Simulation summary

- MgSnPAs(010) surface (space group Cc), 4.2 Å slab: r2SCAN conduction band minimum below the vacuum level 4.09 eV
- W2SnTe3SSe2, sheet: PBEsol E_vac − EF 4.73 eV
- ordered ZnSiP0.5Sb0.5As (space group C2): PBEsol mean atomic volume 22.0 Å³/atom
- GeNO2 (space group Pm), neutral O vacancy (site 3 of 4), 32-atom cell, from the pure elements: rVV10 formation energy E_f 3.32 eV
- ordered InAs0.2Sb0.8 (space group Imm2): HSE06 calculated electronic band gap 0.17 eV
- BaCuZnAl (space group R3m): HISS DOS within ~0.4 eV of EF 0.428 states/eV per atom
- ZrAuCu3Ni (space group R3m): EAM (force field) isotropic shear modulus μ (Hill approximation) 51.82 GPa, Hill-averaged Young's modulus 139.3 GPa, highest Gamma-point phonon wavenumber of the calculated cell 366.0 cm⁻¹, formation energy referenced to the F-43m phases of ZrAuCu4 and ZrAuNi4 6.540 meV atom⁻¹, VRH Poisson's ratio 0.344, vL (polycrystal) 4.475 km s⁻¹
- Na2LiCoH6(11-20) surface (space group P-3m1), 5.0 Å slab: r²SCAN+rVV10 surface energy 0.48 J/m^2
- SrTiSi2O7 (space group Cmcm), In substituting for Ti, 1 in 4: LDA total spin moment ms of the cell 1 μ_B, maximum spin magnetic moment on a single atom 0.913 μ_B
- Sr2Pd2Bi3, (100) film, about 11 Å thick (on the ordered crystal's own axes): TM DOS within ~0.2 eV of EF 0.314 states/eV per atom
- In3AlAs2Sb2 (space group R3m), Ge substituting for In (next to 1 As and 3 Sb), 1 in 12: SCAN (remark: doubtful: it includes the strain energy of another functional's geometry) ΔE_sub 0.86 eV
- Sc4PdZnGa2, (11-20) film, parent-cubic {110} orientation, with a thickness of about 9 Å: PBEsol E_vac − EF 3.71 eV